Computed values

[SevenNet-l3i5 (machine-learned potential)] MoW₂Ru₃Ni₆ (C2/m): atomic volume = 13 Å3/atom
[r²SCAN] TiNb₂Co₆Ga₃ (Immm): atomic volume = 13 Å3/atom